Calculated properties

| Formula | Space group | System | Method | Cell volume per atom [Å³ per atom] |
|---|---|---|---|---|
| Bi3SbS4Br4 | P1 | ε_biax = -1.2% in the (100) plane | r2SCAN+D3(BJ) | 27.5 |